delafossite CuRhO2 by r2SCAN (remark: without LO-TO splitting) => top zone-centre optical mode 695 cm^-1
C4H12O3P2 (C2/c) by r2SCAN+rVV10 (remark: without LO-TO splitting) => top zone-centre optical mode 3162 cm^-1
FeAs2O (Pmc21) by r2SCAN+rVV10 (remark: without LO-TO splitting) => top zone-centre optical mode 523 cm^-1
Cr5SnSe8 (Cm) by r2SCAN (remark: without LO-TO splitting) => top zone-centre optical mode 285 cm^-1
Ba3SiO5 (P-43m) by r2SCAN (remark: without LO-TO splitting) => top zone-centre optical mode 858 cm^-1
Rb3K5H8 (R-3m) by r2SCAN (remark: without LO-TO splitting) => top zone-centre optical mode 774 cm^-1
NdAlH6 (R-3m) by r2SCAN (remark: has imaginary modes; without LO-TO splitting) => top zone-centre optical mode 1722 cm^-1
Zr5Te6 (P-3m1) by r2SCAN+rVV10 (remark: without LO-TO splitting) => top zone-centre optical mode 221 cm^-1
1T-titanium diselenide by r2SCAN+rVV10 (remark: has imaginary modes; without LO-TO splitting) => top zone-centre optical mode 303 cm^-1
Ba2Zn7F18 (P-1) by r2SCAN (remark: without LO-TO splitting) => top zone-centre optical mode 516 cm^-1
HgZnSe2 (Cm) by r2SCAN+rVV10 (remark: without LO-TO splitting) => top zone-centre optical mode 219 cm^-1
FeZrF6 (Immm) by r2SCAN+U (remark: has imaginary modes; without LO-TO splitting) => top zone-centre optical mode 651 cm^-1
bismuth scandate (BiScO3) (P21/c) by r2SCAN (remark: without LO-TO splitting) => top zone-centre optical mode 629 cm^-1
CaLa2Se4 (I-42d) by r2SCAN+rVV10 (remark: without LO-TO splitting) => top zone-centre optical mode 189 cm^-1
Ca10V6O25 (P-6) by r2SCAN (remark: has imaginary modes; without LO-TO splitting) => top zone-centre optical mode 956 cm^-1
Zn2PdO4 (Imma) by r2SCAN (remark: without LO-TO splitting) => top zone-centre optical mode 631 cm^-1
NiRhAs (P4/nmm) by r2SCAN (remark: without LO-TO splitting) => top zone-centre optical mode 294 cm^-1
Ti6CN (P-31c) by r2SCAN (remark: without LO-TO splitting) => top zone-centre optical mode 606 cm^-1
Mg2CrN3 (Cmc21) by r2SCAN (remark: without LO-TO splitting) => top zone-centre optical mode 857 cm^-1
Ca2NBr (R-3m) by r2SCAN (remark: without LO-TO splitting) => top zone-centre optical mode 418 cm^-1
potassium tetrafluoroberyllate (K2BeF4) (Pnma) by r2SCAN (remark: without LO-TO splitting) => top zone-centre optical mode 876 cm^-1
MnV2O5 (Cmcm) by r2SCAN+U (remark: without LO-TO splitting) => top zone-centre optical mode 774 cm^-1
Mg3BiSb (P21/m) by r2SCAN+rVV10 (remark: without LO-TO splitting) => top zone-centre optical mode 299 cm^-1
Ba4NiO6 (R-3c) by r2SCAN+U (remark: without LO-TO splitting) => top zone-centre optical mode 487 cm^-1
CrB-type ScSi (Cmcm) by r2SCAN (remark: without LO-TO splitting) => top zone-centre optical mode 394 cm^-1
LaZn3As3 (Pnma) by r2SCAN (remark: without LO-TO splitting) => top zone-centre optical mode 233 cm^-1
walstromite (BaCa2Si3O9) by r2SCAN (remark: without LO-TO splitting) => top zone-centre optical mode 1069 cm^-1
K2Mn(SO4)2·2H2O (P-1) by r2SCAN+U (remark: without LO-TO splitting) => top zone-centre optical mode 3610 cm^-1
BaAg2TiO4 (I222) by r2SCAN (remark: without LO-TO splitting) => top zone-centre optical mode 698 cm^-1
LiErW2O8 (P2/c) by r2SCAN (remark: without LO-TO splitting) => top zone-centre optical mode 923 cm^-1
Cs2LiLuCl6 (Fm-3m) by r2SCAN+rVV10 (remark: without LO-TO splitting) => top zone-centre optical mode 293 cm^-1
CoCrO3 (R-3) by r2SCAN+U (remark: without LO-TO splitting) => top zone-centre optical mode 672 cm^-1